Relaxed structures from a DFT study of these cases:
- a Ga vacancy with added H near the interface of amorphous HfO2 on amorphous InGaZnO4
- a Ga vacancy near the interface of amorphous HfO2 on amorphous InGaZnO4

They can include metastable forms and reference structures, such as a clean host or a free molecule. Learned potentials proposed many of the starting structures, and made any amorphous part.

A periodic cell (Ga19HHf40In20O160Zn20, charge +1, net moment 1 μB), relaxed in r2SCAN:
260
Lattice="11 0 0 0 11 0 0 0 26.3517" pbc="T T T"
O 7.955 1.109 0.032
O 6.015 8.475 0.106
In 1.653 9.413 0.284
O 4.317 5.787 0.359
O 5.161 0.205 0.466
O 3.378 8.366 0.642
Ga 0.769 4.356 0.726
O 10.265 5.59 0.772
In 9.62 2.072 0.988
Zn 5.125 2.123 1.063
O 0.115 7.968 1.213
O 7.643 9.839 1.49
O 7.113 5.46 1.645
Zn 6.841 7.483 1.59
In 4.819 9.675 1.798
O 0.717 10.321 1.946
Zn 7.23 0.679 1.994
In 1.874 1.108 1.98
O 0.615 2.814 1.957
O 1.724 5.42 1.979
In 9.642 9.509 1.952
Ga 8.94 5.539 2.133
In 3.544 6.663 2.066
O 3.601 2.275 2.331
O 6.617 2.532 2.262
O 8.612 7.446 2.39
O 9.149 3.708 2.603
Ga 0.602 6.829 2.617
O 9.169 0.911 2.774
O 5.202 7.839 2.759
O 3.218 10.584 2.84
Zn 6.124 4.255 2.925
Zn 2.958 3.957 2.971
O 1.998 7.844 3.215
O 5.845 10.998 3.279
O 4.495 5.116 3.358
O 10.322 5.943 3.628
Ga 1.742 9.679 3.618
Zn 8.093 2.452 3.805
In 10.936 3.835 3.787
Zn 4.235 1.059 3.853
O 10.092 9.259 4.006
O 1.171 0.579 4.189
O 1.808 4.029 4.514
In 8.81 7.591 4.564
In 10.117 0.277 4.701
In 5.437 7.104 4.687
O 7.208 5.966 4.826
Ga 6.635 10.367 4.805
O 6.673 3.164 4.953
O 6.97 8.614 4.953
O 10.057 2.517 5.151
O 3.515 6.465 5.317
O 8.053 0.464 5.387
O 2.357 9.491 5.376
O 3.618 2.148 5.52
O 5.263 0.036 5.858
In 3.283 4.427 5.869
Ga 6.967 4.598 6.043
In 2.012 0.556 6.148
Zn 5.441 2.041 6.126
Ga 2.798 7.902 6.18
O 9.634 7.489 6.463
O 0 10.622 6.638
O 4.623 8.275 6.724
Ga 10.613 3.045 6.842
O 5.323 4.875 6.942
O 10.997 4.792 7.073
Zn 0.019 8.715 7.089
Ga 7.956 0.92 7.186
Ga 4.691 10.029 7.273
O 8.227 4.708 7.358
O 1.003 1.939 7.535
Ga 9.558 5.98 7.479
O 1.579 7.596 7.478
O 6.613 2.078 7.645
Zn 5.554 6.88 7.665
O 9.303 2.144 7.832
O 3.016 10.617 7.806
O 2.804 4.52 7.902
O 8.621 10.559 8.204
Zn 1.259 5.853 8.348
In 10.537 0.478 8.584
O 7.172 7.219 8.64
O 5.866 10.356 8.58
Zn 2.215 2.82 8.741
Ga 4.645 4.356 8.757
O 4.157 2.551 9.111
In 7.966 3.414 9.06
O 10.271 6.462 9.08
O 4.521 6.264 9.203
In 7.444 9.169 9.199
Zn 5.629 1.187 9.274
O 0.406 9.557 9.272
Ga 2.24 9.994 9.36
O 6.247 4.434 9.839
O 3.366 8.791 10.188
O 7.143 1.924 10.325
O 1.905 5.931 10.279
O 2.038 0.445 10.42
Ga 3.351 6.975 10.436
O 10.079 1.182 10.492
In 6.356 6.445 10.512
O 1.667 3.007 10.623
O 9.09 4.225 10.616
Ga 9.713 6.035 10.768
Ga 10.619 9.132 10.906
O 8.81 9.581 10.852
O 5.016 0.375 11.035
O 6.215 8.648 11.002
In 3.486 1.738 11.212
In 8.312 0.656 11.407
Ga 4.677 9.646 11.354
Zn 0.658 1.344 11.537
Ga 1.513 4.6 11.469
O 8.099 6.635 11.643
O 10.651 7.501 11.619
Zn 6.457 3.154 11.771
O 4.543 3.315 11.912
O 4.478 6.493 11.875
O 10.916 5.154 12.163
O 0.331 10.232 12.324
H 1.284 10.064 12.398
In 9.598 3.533 12.58
In 7.853 8.664 12.61
Ga 4.273 4.9 12.817
O 8.027 2.241 12.91
O 3.85 9.3 12.938
O 0.311 2.444 13.146
O 2.442 4.396 13.072
O 1.758 6.997 13.237
O 7.703 10.694 13.158
O 2.822 1.132 13.259
O 6.194 4.546 13.285
Zn 4.735 7.738 13.64
Zn 7.399 6.025 13.664
Hf 10.662 6.689 13.672
O 9.119 5.15 13.923
O 6.623 7.715 13.913
O 9.604 8.334 13.9
Hf 2.094 2.679 14.138
Zn 10.587 9.952 14.241
Zn 3.112 10.409 14.317
O 1.532 7.449 14.471
O 4.311 5.661 14.617
Hf 7.809 1.013 14.691
O 6.254 2.317 15.221
O 1.293 10.103 15.183
O 9.602 0.269 15.261
Hf 5.607 4.21 15.274
O 3.737 2.921 15.545
O 4.404 8.117 15.547
O 9.05 2.688 15.553
O 10.505 6.091 15.699
O 7.17 5.364 15.846
O 1.18 2.266 15.893
O 6.6 10.871 15.892
Hf 9.113 4.623 16.025
O 4.029 10.709 16.012
O 2.068 5.214 16.205
Hf 4.931 1.361 16.489
Hf 3.705 6.458 16.459
Hf 10.429 1.555 16.632
Hf 5.656 9.232 16.66
O 7.288 8.052 17.033
Hf 1.119 9.522 17.033
O 4.994 4.815 17.167
O 10.865 4.113 17.313
O 2.214 7.711 17.251
O 10.615 8.137 17.275
Hf 2.099 3.44 17.374
Hf 0.62 6.269 17.369
O 10.658 10.792 17.704
O 8.383 4.758 17.905
O 4.843 7.392 17.946
Hf 6.786 6.128 18.005
O 6.062 1.639 18.099
O 3.62 2.292 18.125
O 9.346 1.997 18.248
Hf 8.876 8.719 18.204
O 2.396 10.338 18.293
O 5.197 9.96 18.545
O 1.111 2.172 18.644
O 8 10.471 18.588
O 2.143 5.149 18.671
Hf 3.545 8.627 19.149
Hf 5.273 3.294 19.23
Hf 9.964 3.769 19.209
O 10.617 6.016 19.205
O 8.108 7.174 19.242
Hf 9.696 0.427 19.594
O 5.896 5.262 19.579
Hf 2.591 0.935 19.652
Hf 6.376 0.315 19.786
O 1.663 7.898 19.784
O 9.99 9.135 19.899
O 4.581 1.374 20.336
O 6.845 2.571 20.273
O 8.678 4.703 20.428
Hf 1.373 5.83 20.402
O 0.585 0.22 20.547
O 3.08 10.055 20.643
O 9.791 2.208 20.665
O 4.298 7.673 20.716
O 4.161 3.899 20.791
O 0.424 4.102 20.776
O 8.156 0.226 20.943
Hf 9.24 6.574 20.91
Hf 0.732 9.219 21.096
O 2.295 2.047 21.387
O 6.026 9.971 21.456
Hf 4.647 5.782 21.615
O 0.097 7.043 21.718
Hf 7.607 3.639 21.793
Hf 0.395 2.287 21.883
O 8.006 7.823 21.87
O 2.543 6.006 21.997
O 6.495 5.292 22.223
Hf 4.143 2.4 22.341
Hf 4.198 9.324 22.306
Hf 7.934 9.785 22.372
O 2.076 8.76 22.605
O 10.13 9.572 22.555
O 8.888 5.503 22.781
O 4.096 0.327 22.855
O 6.197 2.525 22.924
O 5.07 7.446 23.113
O 8.85 2.818 23.191
O 4.14 4.355 23.206
O 0.611 0.84 23.453
O 0.457 3.434 23.541
Hf 1.511 7.031 23.452
Hf 7.232 6.759 23.566
O 8.541 0.116 23.986
O 7.226 8.806 24.08
O 3.239 2.191 24.303
Hf 9.7 4.427 24.337
Hf 10.418 10.43 24.385
Hf 7.412 1.977 24.515
O 0.076 6.053 24.549
O 3.978 9.365 24.501
O 6.148 0.355 24.583
O 2.917 6.415 24.68
Hf 4.146 0.331 24.908
O 5.894 5.915 24.886
O 0.629 8.653 24.915
Hf 1.191 2.079 25.016
Hf 3.906 4.395 25.175
O 8.514 6.461 25.155
Hf 4.567 7.481 25.283
O 8.098 3.723 25.4
O 5.423 3.163 25.807
Hf 10.159 7.301 25.849
Hf 7.298 10.044 25.773
O 10.835 0.749 25.942
O 10.649 3.296 25.915
O 9.298 9.258 25.867
O 2.172 3.739 26.028
O 2.394 0.458 26.162
Zn 6.697 4.754 26.255

A periodic cell (Ga19HHf40In20O160Zn20, charge +1, net moment 1 μB), relaxed in r2SCAN:
260
Lattice="11 0 0 0 11 0 0 0 26.3517" pbc="T T T"
O 7.951 1.126 0.029
O 6.014 8.487 0.14
In 1.647 9.399 0.306
O 4.291 5.805 0.43
O 5.155 0.198 0.479
Ga 0.725 4.376 0.721
O 3.372 8.362 0.695
O 10.234 5.615 0.803
In 9.61 2.078 1.004
Zn 5.124 2.113 1.083
O 0.092 7.988 1.222
O 7.667 9.871 1.492
Zn 6.837 7.491 1.619
O 7.086 5.467 1.686
In 4.803 9.682 1.828
Zn 7.232 0.699 2.007
In 1.86 1.105 1.977
O 0.612 2.83 1.96
O 1.7 5.445 1.961
In 9.643 9.532 1.994
O 0.7 10.336 1.953
Ga 8.915 5.567 2.175
In 3.535 6.659 2.174
O 3.585 2.254 2.317
O 6.619 2.547 2.264
O 8.604 7.48 2.423
O 9.151 3.731 2.601
Ga 0.579 6.84 2.619
O 9.16 0.946 2.832
O 5.209 7.84 2.797
Zn 2.847 3.909 2.891
O 3.196 10.588 2.858
Zn 6.086 4.249 2.969
O 1.958 7.864 3.24
O 5.855 0.009 3.284
O 4.406 5 3.446
Ga 1.693 9.706 3.639
O 10.305 5.97 3.654
Zn 8.112 2.487 3.815
In 10.919 3.845 3.799
Zn 4.22 1.057 3.879
O 10.148 9.305 4.039
O 1.149 0.635 4.204
O 1.781 4.099 4.501
In 8.876 7.633 4.608
In 10.127 0.318 4.798
O 7.246 6.065 4.824
In 5.516 7.279 4.769
Ga 6.663 10.459 4.835
O 6.7 3.243 4.933
O 7.053 8.718 4.993
O 10.01 2.612 5.212
O 3.568 6.607 5.25
O 2.37 9.573 5.372
O 8.083 0.486 5.503
O 3.668 2.227 5.486
In 3.438 4.512 5.646
O 5.226 0.107 5.814
Ga 7.039 4.677 6.018
Zn 5.488 2.098 6.124
In 2.009 0.607 6.168
Ga 2.805 7.991 6.166
O 9.653 7.564 6.525
O 4.645 8.362 6.72
O 0.037 10.706 6.744
Ga 10.565 3.154 6.902
O 5.384 4.974 6.871
Ga 8.02 0.897 7.323
O 10.961 4.882 7.308
Zn 10.978 8.802 7.285
Ga 4.732 10.113 7.274
O 8.272 4.741 7.352
O 1.008 2.051 7.471
O 1.617 7.679 7.49
O 6.669 2.122 7.643
Ga 9.512 6.098 7.611
Zn 5.537 6.932 7.634
O 2.893 4.6 7.708
O 3.055 10.647 7.826
O 9.346 2.188 7.941
Zn 1.417 5.885 8.212
O 6.094 10.456 8.396
O 8.786 10.644 8.398
Zn 2.249 2.954 8.577
Ga 4.652 4.406 8.636
O 7.156 7.227 8.598
In 10.709 0.66 8.791
O 4.168 2.605 9.011
In 7.898 3.425 9.051
O 4.48 6.314 9.147
In 7.538 9.155 9.146
Zn 5.631 1.222 9.238
O 10.041 6.799 9.192
O 0.371 9.518 9.32
Ga 2.207 10.003 9.351
O 6.183 4.452 9.773
O 1.773 0.58 10.166
O 1.819 6.051 10.2
O 3.302 8.821 10.225
O 7.119 1.892 10.369
O 1.742 3.146 10.445
Ga 3.322 7.005 10.396
O 9.031 4.29 10.546
In 6.307 6.442 10.455
O 10.103 1.432 10.709
O 4.75 0.343 10.783
Ga 9.631 6.07 10.786
O 6.164 8.671 10.925
O 8.777 9.531 10.865
In 3.336 1.809 11.035
Ga 10.619 9.109 10.985
In 8.355 0.602 11.401
Ga 1.533 4.656 11.364
Ga 4.635 9.655 11.35
O 8.007 6.632 11.643
Zn 0.682 0.96 11.848
O 4.444 6.449 11.82
O 10.512 7.513 11.833
Zn 6.438 2.993 11.885
O 4.525 3.141 12.049
O 10.914 5.11 12.063
In 9.685 3.364 12.33
O 0.147 10.189 12.36
In 7.72 8.66 12.537
Ga 4.277 4.845 12.761
O 8.069 2.196 12.929
O 2.436 4.383 12.977
O 3.985 9.293 12.99
O 2.705 1.059 13.114
O 7.63 10.663 13.142
O 0.354 2.442 13.155
O 6.197 4.511 13.225
O 1.773 6.77 13.496
Zn 7.453 5.936 13.566
Hf 10.659 6.52 13.626
Zn 4.763 7.663 13.651
O 9.162 5.02 13.848
O 6.664 7.625 13.919
Hf 2.146 2.656 14.067
O 9.451 8.261 14.12
Zn 10.669 9.97 14.169
O 1.345 7.764 14.269
Zn 3.054 10.384 14.267
O 4.33 5.638 14.56
Hf 7.842 0.967 14.694
H 8.931 8.191 14.939
O 6.304 2.289 15.221
Hf 5.624 4.174 15.217
O 9.595 0.148 15.288
O 1.287 10.205 15.265
O 3.78 2.872 15.487
O 4.423 8.078 15.546
O 9.114 2.58 15.571
O 10.555 6.03 15.637
O 1.209 2.262 15.834
O 7.237 5.27 15.798
O 6.62 10.843 15.903
Hf 9.177 4.522 15.956
O 4.054 10.685 15.964
O 2.102 5.188 16.172
Hf 3.745 6.414 16.447
Hf 4.966 1.32 16.468
Hf 10.503 1.443 16.611
Hf 5.668 9.198 16.66
O 7.361 8.056 16.942
Hf 1.143 9.463 17.049
O 5.012 4.831 17.07
O 2.23 7.659 17.229
O 10.613 8.073 17.231
Hf 2.121 3.402 17.329
O 10.933 4.094 17.302
Hf 0.642 6.217 17.349
O 10.656 10.694 17.742
O 8.496 4.736 17.847
Hf 6.859 6.041 17.919
O 4.888 7.366 17.944
O 6.084 1.584 18.102
O 3.656 2.277 18.101
O 9.416 1.947 18.217
Hf 8.899 8.698 18.192
O 2.427 10.285 18.297
O 5.213 9.921 18.549
O 1.15 2.085 18.575
O 8.012 10.44 18.601
O 2.162 5.12 18.655
Hf 5.302 3.21 19.244
Hf 9.99 3.739 19.183
O 10.642 5.996 19.198
O 8.112 7.14 19.196
Hf 3.587 8.58 19.166
O 6.093 5.061 19.423
Hf 9.712 0.397 19.59
Hf 2.611 0.893 19.639
Hf 6.399 0.275 19.798
O 1.681 7.874 19.778
O 9.989 9.05 19.917
O 4.582 1.35 20.345
O 6.873 2.474 20.299
O 8.716 4.672 20.423
Hf 1.377 5.81 20.384
O 0.603 0.171 20.54
O 9.825 2.173 20.639
O 3.121 10.022 20.647
O 0.457 4.062 20.741
O 4.285 7.598 20.742
O 4.242 3.92 20.831
O 8.181 0.178 20.949
Hf 9.231 6.574 20.886
Hf 0.727 9.174 21.097
O 2.304 2.035 21.366
O 6.024 9.948 21.472
O 0.086 7.025 21.712
Hf 7.572 3.654 21.767
Hf 4.562 5.779 21.776
Hf 0.405 2.269 21.873
O 7.992 7.807 21.869
O 2.476 5.959 22.045
O 6.465 5.31 22.207
Hf 4.191 9.324 22.331
Hf 4.133 2.389 22.361
Hf 7.938 9.762 22.382
O 2.075 8.739 22.611
O 10.13 9.549 22.571
O 8.862 5.508 22.773
O 4.092 0.318 22.871
O 6.172 2.538 22.935
O 8.824 2.823 23.151
O 5.035 7.443 23.162
O 4.099 4.346 23.274
O 0.608 0.834 23.456
O 0.434 3.424 23.533
Hf 1.481 7.026 23.482
Hf 7.213 6.757 23.577
O 8.536 0.114 23.986
O 7.206 8.8 24.09
O 3.213 2.168 24.315
Hf 9.675 4.423 24.313
Hf 10.414 10.424 24.392
Hf 7.414 1.968 24.494
O 3.957 9.364 24.535
O 6.138 0.362 24.595
O 0.048 6.045 24.568
O 2.896 6.429 24.717
Hf 4.132 0.33 24.934
O 5.869 5.92 24.925
O 0.622 8.647 24.931
Hf 1.171 2.082 25.019
Hf 3.886 4.412 25.249
O 8.491 6.458 25.16
Hf 4.547 7.489 25.345
O 8.066 3.729 25.364
O 5.391 3.183 25.85
Hf 7.292 10.052 25.784
O 10.816 0.76 25.945
O 10.618 3.312 25.915
Hf 10.13 7.307 25.863
O 9.282 9.255 25.851
O 2.144 3.739 26.047
O 2.374 0.446 26.174
Zn 6.7 4.75 26.284

A periodic cell (Ga19HHf40In20O160Zn20, charge +1, net moment 1 μB), relaxed in r2SCAN:
260
Lattice="11 0 0 0 11 0 0 0 26.3517" pbc="T T T"
O 7.953 1.094 0.029
O 6.028 8.45 0.111
In 1.665 9.383 0.29
O 4.325 5.758 0.37
O 5.169 0.174 0.456
O 3.392 8.335 0.646
Ga 0.778 4.349 0.717
O 10.264 5.577 0.766
In 9.617 2.07 0.988
Zn 5.152 2.096 1.059
O 0.118 7.957 1.208
O 7.651 9.832 1.489
Zn 6.855 7.474 1.609
O 7.114 5.446 1.673
In 4.829 9.657 1.805
O 0.631 2.808 1.948
O 0.726 10.307 1.938
Zn 7.249 0.666 2.017
In 1.877 1.092 1.973
O 1.73 5.413 1.97
In 9.652 9.51 1.962
Ga 8.947 5.532 2.141
In 3.565 6.632 2.095
O 3.61 2.255 2.302
O 6.628 2.513 2.272
O 8.626 7.441 2.4
O 9.161 3.696 2.598
Ga 0.614 6.824 2.614
O 9.195 0.891 2.766
O 5.216 7.822 2.773
O 3.225 10.575 2.824
Zn 2.954 3.919 2.961
Zn 6.136 4.23 2.971
O 2.006 7.841 3.209
O 5.847 10.986 3.286
O 4.484 5.069 3.386
O 10.334 5.936 3.625
Ga 1.754 9.675 3.619
Zn 4.243 1.058 3.844
Zn 8.128 2.439 3.836
In 10.955 3.831 3.772
O 10.121 9.258 4.01
O 1.186 0.583 4.181
O 1.818 4.037 4.515
In 8.845 7.593 4.581
In 10.145 0.273 4.719
In 5.472 7.159 4.726
O 7.228 5.993 4.849
Ga 6.655 10.39 4.818
O 6.696 3.19 4.955
O 7.013 8.643 4.956
O 10.068 2.537 5.144
O 3.537 6.508 5.302
O 8.072 0.509 5.365
O 2.407 9.516 5.361
O 3.647 2.151 5.49
In 3.329 4.46 5.828
O 5.304 0.05 5.892
In 2.032 0.57 6.149
Zn 5.454 2.057 6.141
Ga 6.998 4.616 6.059
Ga 2.816 7.934 6.187
O 9.642 7.514 6.491
O 4.653 8.295 6.729
O 0.033 10.639 6.654
Ga 10.627 3.087 6.834
O 5.343 4.893 6.932
O 10.986 4.832 7.122
Ga 7.981 0.951 7.177
Zn 0.005 8.737 7.19
Ga 4.706 10.048 7.303
O 8.233 4.722 7.393
O 1.025 1.984 7.502
Ga 9.537 6.02 7.534
O 1.605 7.635 7.49
O 6.625 2.084 7.663
Zn 5.578 6.895 7.67
O 9.315 2.177 7.802
O 3.021 10.619 7.808
O 2.834 4.546 7.865
O 8.655 10.584 8.174
Zn 1.286 5.878 8.322
In 10.573 0.536 8.6
O 7.214 7.213 8.62
O 5.873 10.351 8.622
Zn 2.211 2.867 8.731
Ga 4.668 4.363 8.739
O 4.171 2.571 9.108
In 8.002 3.398 9.099
O 10.283 6.57 9.1
O 4.556 6.267 9.205
In 7.485 9.175 9.162
Zn 5.669 1.199 9.31
O 0.377 9.584 9.309
Ga 2.216 10.006 9.366
O 6.255 4.418 9.85
O 3.374 8.8 10.144
O 1.905 5.977 10.252
O 1.99 0.503 10.353
O 10.102 1.423 10.424
O 7.198 1.893 10.37
Ga 3.372 6.988 10.413
In 6.409 6.427 10.495
O 1.7 3.066 10.613
O 9.101 4.324 10.602
Ga 9.763 6.129 10.785
O 8.773 9.576 10.809
O 4.962 0.396 11.024
O 6.205 8.616 10.966
Ga 10.629 9.248 11.018
In 3.444 1.778 11.16
Ga 4.692 9.649 11.276
In 8.481 0.653 11.431
Ga 1.514 4.651 11.45
Zn 0.633 1.226 11.631
O 8.136 6.688 11.66
O 10.743 7.589 11.708
Zn 6.477 3.064 11.825
O 4.47 6.485 11.877
O 4.576 3.236 12.017
O 10.929 5.227 12.169
O 10.91 10.511 12.32
In 9.614 3.578 12.521
In 7.775 8.7 12.585
Ga 4.319 4.882 12.797
O 8.088 2.249 12.934
O 3.905 9.282 12.88
O 2.47 4.476 13.037
O 0.331 2.543 13.147
O 7.666 10.724 13.144
O 2.796 1.206 13.25
O 6.229 4.548 13.296
Zn 4.697 7.706 13.627
Zn 7.386 6.062 13.677
Hf 10.569 6.747 13.681
O 9.097 5.166 13.929
O 1.745 6.949 13.896
O 6.578 7.733 13.928
O 9.446 8.349 13.945
Hf 2.095 2.777 14.11
Zn 10.388 10.042 14.079
Zn 3.277 10.507 14.14
O 4.329 5.607 14.639
O 1.155 7.949 14.551
Hf 7.778 1.01 14.685
O 6.192 2.269 15.19
O 1.224 10.405 15.152
O 9.542 0.267 15.325
H 1.277 0.376 15.253
Hf 5.626 4.182 15.278
O 4.349 8.072 15.542
O 8.995 2.687 15.586
O 3.7 2.905 15.588
O 10.522 6.079 15.704
O 1.174 2.157 15.851
O 7.161 5.359 15.865
O 3.941 10.696 15.949
O 6.537 10.842 15.873
Hf 9.108 4.621 16.014
O 2.058 5.163 16.186
Hf 4.895 1.316 16.483
Hf 3.711 6.394 16.463
Hf 5.642 9.18 16.622
Hf 10.377 1.576 16.67
O 7.277 8.032 17.035
Hf 1.117 9.489 16.999
O 5.006 4.752 17.19
O 2.209 7.673 17.227
Hf 2.09 3.378 17.348
O 10.854 4.032 17.283
O 10.632 8.123 17.287
Hf 0.629 6.235 17.37
O 10.675 10.765 17.691
O 8.399 4.745 17.905
O 4.844 7.345 17.938
Hf 6.792 6.098 18.015
O 6.045 1.616 18.082
O 3.592 2.235 18.139
Hf 8.871 8.701 18.195
O 9.303 1.966 18.289
O 2.341 10.274 18.283
O 5.164 9.944 18.488
O 1.08 2.122 18.616
O 2.142 5.102 18.649
O 7.998 10.446 18.584
Hf 3.549 8.586 19.14
Hf 5.263 3.27 19.218
Hf 9.967 3.741 19.215
O 10.624 5.971 19.192
O 8.117 7.153 19.239
Hf 9.698 0.392 19.61
O 5.902 5.234 19.589
Hf 2.584 0.898 19.658
Hf 6.374 0.299 19.773
O 1.667 7.854 19.77
O 9.986 9.115 19.892
O 4.579 1.342 20.331
O 6.838 2.541 20.259
O 8.68 4.674 20.427
Hf 1.384 5.793 20.395
O 0.592 0.183 20.547
O 3.093 10.024 20.618
O 9.796 2.179 20.682
O 4.301 7.639 20.704
O 4.156 3.873 20.785
O 0.431 4.071 20.768
O 8.149 0.206 20.939
Hf 9.241 6.547 20.915
Hf 0.729 9.179 21.09
O 2.294 2.019 21.369
O 6.024 9.943 21.435
Hf 4.653 5.752 21.617
O 0.102 7.016 21.703
Hf 7.603 3.605 21.788
Hf 0.4 2.262 21.892
O 8.01 7.801 21.868
O 2.545 5.978 21.993
O 6.501 5.261 22.227
Hf 4.146 2.372 22.337
Hf 4.204 9.293 22.3
Hf 7.93 9.765 22.375
O 10.13 9.552 22.548
O 2.083 8.732 22.589
O 4.09 0.295 22.846
O 8.894 5.486 22.776
O 6.19 2.498 22.911
O 5.074 7.417 23.105
O 8.831 2.808 23.207
O 4.145 4.33 23.203
O 0.617 0.82 23.451
O 0.452 3.415 23.538
Hf 1.52 7.005 23.455
Hf 7.232 6.738 23.565
O 8.538 0.096 23.983
O 7.217 8.787 24.075
O 3.244 2.165 24.294
Hf 9.693 4.415 24.347
Hf 10.415 10.414 24.386
Hf 7.393 1.974 24.532
O 0.08 6.037 24.545
O 3.984 9.334 24.495
O 6.146 0.337 24.575
O 2.927 6.392 24.68
Hf 4.144 0.302 24.904
O 5.897 5.89 24.89
O 0.637 8.636 24.911
Hf 1.192 2.06 25.018
O 8.519 6.439 25.147
Hf 3.922 4.372 25.176
Hf 4.574 7.458 25.296
O 8.101 3.713 25.423
O 5.447 3.129 25.788
Hf 10.162 7.29 25.848
Hf 7.296 10.033 25.775
O 10.83 0.738 25.935
O 10.657 3.284 25.912
O 9.296 9.239 25.856
O 2.179 3.723 26.016
O 2.392 0.433 26.149
Zn 6.7 4.747 26.28
